{"formula": "PtSSe-on-SnS2 bilayer, with the PtSSe layer ordered S-Pt-Se upward, going from AbC AcB to AbC BaC stacking by sliding", "case": "site order bottom to top, uppercase = anion, coherently strained layers", "xc": "r²SCAN+rVV10", "remark": "not checked against measurements", "a [Å]": 3.630, "isotropic in-plane strain imposed on the SnS2 layer [%]": -0.69, "biaxial strain of the PtSSe (S-Pt-Se from the bottom) layer [%]": 0.65, "absolute electrostatic potential step across an isolated PtSSe layer on this lattice [V]": 0.736, "change in the vacuum-to-vacuum electric potential difference, top minus bottom [mV]": -160.3, "switchable 2D polarization (half the absolute change in out-of-plane dipole moment per unit area) [pC/m]": 0.709}
{"formula": "bilayer of GaSe-type Ga2SeTe (Te-Ga-Ga-Se from the bottom) on GaSe-type Ga2SeTe (Se-Ga-Ga-Te from the bottom) sliding from AbbA BaaB to AbbA CbbC stacking", "case": "anion positions in capital letters, lowest atomic plane first", "xc": "rev-vdW-DF2", "remark": "not checked against measurements", "unit-cell parameter frozen at the single-layer value [Å]": 3.945}
{"formula": "parallel bilayer of H-WTe2 on GaS sliding from AbbA BcB to AbbA CaC stacking", "case": "site order bottom to top, uppercase = anion, coherently strained layers", "xc": "LDA", "remark": "not checked against measurements", "a [Å]": 3.503, "change in the vacuum-to-vacuum electric potential difference, top minus bottom [mV]": 82.6, "switchable 2D polarization (half the absolute change in out-of-plane dipole moment per unit area) [pC/m]": 0.366, "interlayer slip barrier from AbbA CaC stacking [meV per unit cell]": 27.19, "sliding barrier per area (out of AbbA CaC stacking) [meV/Å²]": 2.558, "sliding barrier (out of AbbA BcB stacking) [meV per unit cell]": 8.29}
{"formula": "a 5-layer stack of InSe in AbbA CaaC BccB CaaC AbbA stacking", "case": "sites lettered from the bottom, anions in capitals", "xc": "LDA", "remark": "not checked against measurements", "unit-cell parameter frozen at the single-layer value [Å]": 3.951, "change in electrostatic potential from the bottom vacuum to the top vacuum [mV]": 0.0, "vertical 2D polarization (up is positive) [pC/m]": 0.000}
{"formula": "an antiparallel bilayer of CdI2-type CaCl2 sliding from AbC AcB to AbC BaC stacking", "case": "sites lettered from the bottom, anions in capitals", "xc": "r²SCAN+rVV10", "unit-cell parameter frozen at the single-layer value [Å]": 4.075}
{"formula": "bilayer of GaSe-type GaInS2 (S-Ga-In-S from the bottom) on HfSe2 sliding from AbC AccA to AbC BaaB stacking", "case": "site order bottom to top, uppercase = anion, coherently strained layers", "xc": "rev-vdW-DF2", "remark": "not checked against measurements", "a [Å]": 3.734, "change in the vacuum-to-vacuum electric potential difference, top minus bottom [mV]": -77.1, "switchable 2D polarization (half the absolute change in out-of-plane dipole moment per unit area) [pC/m]": 0.342}
{"formula": "a bilayer of WSSe (S-W-Se from the bottom) on WSSe (Se-W-S from the bottom) sliding from AbA BcB to AbA CaC stacking", "case": "under a vertical pressure of 1 GPa, sites lettered from the bottom, anions in capitals", "xc": "optB86b-vdW", "remark": "not checked against measurements", "unit-cell parameter frozen at the single-layer value [Å]": 3.232, "change in the vacuum-to-vacuum electric potential difference, top minus bottom [mV]": 171.3, "switchable 2D polarization (half the absolute change in out-of-plane dipole moment per unit area) [pC/m]": 0.758, "second-order 2D elastic constant C11 of a single sheet [N/m]": 138.3, "second-order 2D elastic constant C12 of a single sheet [N/m]": 26.7}
{"formula": "antiparallel bilayer of CdI2-type ZnBr2 on ZrSe2 sliding from AbC AcB to AbC BaC stacking", "case": "site order bottom to top, uppercase = anion, coherently strained layers", "xc": "LDA", "remark": "not checked against measurements", "a [Å]": 3.685}
{"formula": "a bilayer of GaSe-type Ga2SeTe (Te-Ga-Ga-Se from the bottom) on ZrSe2 sliding from AbC AccA to AbC BaaB stacking", "case": "sites lettered from the bottom, anions in capitals, strained to a common lattice", "xc": "rev-vdW-DF2", "remark": "not checked against measurements", "a [Å]": 3.856}
{"formula": "bilayer of GaSe-type In2SSe (S-In-In-Se from the bottom) sliding from AbbA BccB to AbbA CaaC stacking", "case": "anion positions in capital letters, lowest atomic plane first", "xc": "r²SCAN+rVV10", "unit-cell parameter frozen at the single-layer value [Å]": 3.930}
{"formula": "2L-CaI2 (antiparallel, AbC AcB → AbC BaC sliding)", "case": "anion positions in capital letters, lowest atomic plane first", "xc": "rev-vdW-DF2", "remark": "not checked against measurements", "unit-cell parameter frozen at the single-layer value [Å]": 4.460, "change in the vacuum-to-vacuum electric potential difference, top minus bottom [mV]": 11.2, "switchable 2D polarization (half the absolute change in out-of-plane dipole moment per unit area) [pC/m]": 0.050, "second-order 2D elastic constant C11 of a single sheet [N/m]": 19.8, "second-order 2D elastic constant C12 of a single sheet [N/m]": 4.0}
{"formula": "bilayer of α-In2Se3-type Al2Se3 (fourfold side down) on α-In2Se3-type Al2Se3 (fourfold side up) sliding from AcBbA BaAcB to AcBbA CbBaC stacking", "case": "anion positions in capital letters, lowest atomic plane first", "xc": "rev-vdW-DF2", "remark": "not checked against measurements", "unit-cell parameter frozen at the single-layer value [Å]": 3.765}
{"formula": "parallel bilayer of CdI2-type ZnCl2 on GaS sliding from AbbA BcA to AbbA CaB stacking", "case": "site order bottom to top, uppercase = anion, coherently strained layers", "xc": "r²SCAN+rVV10", "remark": "not checked against measurements", "a [Å]": 3.559, "isotropic in-plane strain imposed on the GaS layer [%]": -0.49, "biaxial strain of the CdI2-type ZnCl2 layer [%]": 0.92, "change in the vacuum-to-vacuum electric potential difference, top minus bottom [mV]": 4.1, "switchable 2D polarization (half the absolute change in out-of-plane dipole moment per unit area) [pC/m]": 0.018, "interlayer binding energy (in AbbA BcA stacking) [meV/Å²]": 13.71}
{"formula": "a 6-layer stack of WS2 in AbA BcB AbA BcB CaC BcB stacking", "case": "sites lettered from the bottom, anions in capitals", "xc": "r²SCAN+rVV10", "unit-cell parameter frozen at the single-layer value [Å]": 3.173, "change in electrostatic potential from the bottom vacuum to the top vacuum [mV]": -55.3, "vertical 2D polarization (up is positive) [pC/m]": -0.490}
{"formula": "4-layer GaSe with AbbA BccB CaaC BccB stacking", "case": "anion positions in capital letters, lowest atomic plane first", "xc": "LDA", "remark": "not checked against measurements", "unit-cell parameter frozen at the single-layer value [Å]": 3.706, "change in electrostatic potential from the bottom vacuum to the top vacuum [mV]": -30.1, "vertical 2D polarization (up is positive) [pC/m]": -0.267}